In3SbTe6 in P21/m / HISS / calculated widest gap near the Fermi level: 0.564 eV / calculated gap between filled and empty levels: 0.564 eV